| Compound | Space group | Case | Method | Remark | Defect formation energy [eV] |
|---|---|---|---|---|---|
| FeAl5 | P2_1/m | neutral V(Al) center (site 4 of 4), 36-atom cell, Fe-rich | AM05 | doubtful: it includes the strain energy of another functional's geometry | 1.8 |
| Ga2Al5As7 | Cm | neutral As(i) center, 42-atom cell, from the pure elements | SOGGA | doubtful: it includes the strain energy of another functional's geometry | 3.1 |
| YbRu2P2 | I4/mmm | neutral Ru(P) center, 25-atom cell, from the pure elements | SevenNet-l3i5 (machine-learned potential) | - | 2.8 |
| InSb2Se | - | neutral In vacancy in a sheet, 36-atom cell, from the pure elements | TM | doubtful: it includes the strain energy of another functional's geometry | 1.4 |
| Hg4Se3Te | Pmn21 | neutral Hg vacancy (site 1 of 3), 32-atom cell, from the pure elements | r2SCAN meta-GGA | doubtful | 2.0 |
| Sc4Se3S | Cmmm | neutral Se vacancy (site 1 of 2), 32-atom cell, from the pure elements | r2SCAN meta-GGA | - | 4.1 |
| MgScNb2N4 | P2/m | neutral Sc vacancy, 32-atom cell, from the pure elements | r2SCAN+SOC | doubtful: it includes the strain energy of another functional's geometry | 4.2 |
| Fe5Ge | P-3m1 | neutral Fe-on-Ge antisite, 36-atom cell, Fe-rich | GGA-PBEsol | - | 0.0 |